Calculated properties

## InMe3 adsorbed on dried amorphous SiO2, with strained, exposed Si and 1.4 free OH per nm², coverage 0.69 per nm², reacted: split into InC2H6 (on O) and CH3 (on Si), 1 In-C bond opened
rev-vdW-DF2//r2SCAN+rVV10 results
remark: the same calculation in r2SCAN+rVV10 missed its lab check; one small patch, and a learned potential made the glass; the surface is metastable, as it has a lower form; other products may be lower
adsorption energy with surface reaction, referenced to the gas-phase molecule (exothermic negative): -2.84 eV

## H2S/Si(100) adsorption system, bare p(2×2) substrate with buckled dimers, coverage 0.85 per nm², reacted: split into SH (on Si) and H (on Si), 1 S-H bond opened
HSE06-D3//r2SCAN+rVV10 results
remark: the same calculation in r2SCAN+rVV10 missed its lab check; other products may be lower
adsorption energy with surface reaction, referenced to the gas-phase molecule (exothermic negative): -2.31 eV